| formula | symmetry | system | functional | remark | relative reduction in κ_ph (300 K) [%] | additional thermal resistivity at 300 K [m K/kW] |
|---|---|---|---|---|---|---|
| 3C-silicon carbide | F-43m | calcium incorporated on the carbon sublattice, 1×10²⁰ defects per cm³ in the +3 charge state, 1 unpaired spin each, Ca displaced from the lattice site, without phonon-carrier scattering | HSE06 (partly with r2SCAN force constants) + T-matrix and Boltzmann transport | the same calculation in r2SCAN missed its lab check on dopants that give free carriers; the defect's scattering is probably a little low; leaves out scattering by the defect's spin or reorientation; may not be converged in the phonon mesh; from a small supercell, whose images affect the defect strongly | 70 | 4.3 |